{"formula": "Nb2ScB6", "sg": "No. 162", "case": "neutral V(Sc) center, 54-atom cell, from the pure elements", "xc": "r2SCAN+SOC", "formation enthalpy [eV]": 3.62}
{"formula": "InLaO", "sg": "No. 129", "xc": "r2SCAN+rVV10", "electronic DOS in a window of about ±0.4 eV centered on the Fermi energy [states/eV per atom]": 0.418}
{"formula": "BaH2Ni3V2O10", "sg": "No. 166", "xc": "HISS", "remark": "not the ground state", "calculated widest band gap in the vicinity of the Fermi level [eV]": 4.522, "calculated HOMO-LUMO energy gap ΔEHL [eV]": 4.522, "maximum atom-resolved spin moment [Bohr magnetons]": 1.749}
{"formula": "Al3Pt2", "sg": "No. 164", "xc": "HISS", "electronic DOS in a window of about ±0.4 eV centered on the Fermi energy [states/eV per atom]": 0.148}
{"formula": "ZnPd9Nb2", "sg": "No. 123", "case": "neutral V(Nb) center, 24-atom cell, from the pure elements", "xc": "DFT-PBEsol", "formation enthalpy [eV]": 3.07}
{"formula": "NiV2Si2", "sg": "No. 12", "xc": "optB86b-vdW", "electronic DOS in a window of about ±0.4 eV centered on the Fermi energy [states/eV per atom]": 0.666}
{"formula": "LaNi2Ga", "sg": "R-3m", "xc": "r2SCAN+rVV10", "formation enthalpy [eV per atom]": -0.50}
{"formula": "Al4YMg", "case": "(100) slab, about 9 Å thick ({11-20} on the underlying hexagonal axes), with Zn for the outermost Mg", "xc": "DFT-PBEsol", "nearest-neighbor distance averaged over all atoms [Å]": 2.769, "geometric thickness (center to center of the outermost atoms) [Å]": 6.811, "shortest interatomic distance between a substituted site and the remainder of the film [Å]": 2.878}
{"formula": "MoVTaC2(11-20) slab", "sg": "No. 160", "case": "7.6 Å film", "xc": "HISS+SOC", "remark": "doubtful: it includes the strain energy of another functional's geometry", "γ_surf [J/m^2]": 3.30}
{"formula": "L12 Pt3Ag", "sg": "Pm-3m", "case": "(311) surface, 7.1 Å film", "xc": "DFT-PBEsol", "γ_surf [J/m^2]": 2.01}
{"formula": "MoTiV2O8(010) slab", "sg": "No. 71", "case": "9.8 Å film", "xc": "DFT (LDA)", "magnetization M [Bohr magnetons per atom]": 0.24}
{"formula": "AcAt3(0001) slab", "sg": "No. 176", "case": "7.4 Å film", "xc": "DFT-HSE06", "calculated electronic band gap [eV]": 2.87}